DFT results

Q: What does PET-OMAD-S (machine-learned potential) give for luzonite-type InGa3N4?
A: The G_H is 82.47 GPa, the Young's modulus E in the Hill approximation is 212.1 GPa, the largest normal-mode wavenumber at the simulation cell's Brillouin-zone center is 646.7 cm-1, the energy of mixing ΔE_mix (reference states: GaN and InN, both in space group F-43m) is 39.76 meV/atom, the Poisson's ratio (Voigt–Reuss–Hill average) is 0.286 and the empirical-model Hv is 12.45 GPa.

Q: What does HSE06 hybrid DFT give for orthorhombic Ti2TaAl5 [Pmmm]?
A: The computed bandgap energy is 0.00 eV.

Task: estimate the rigid-ion Morse (force field) result for cubic Ni4SnSiO8 [F-43m] (P = 4 GPa).
Answer: frequency of the lowest Γ-point optical mode (negative values denote imaginary frequencies) 139.5 cm-1

Task: estimate the DFT (PBEsol) result for Ga4Al2BAs7 [R3m].
Answer: formation energy per atom -0.21 eV/atom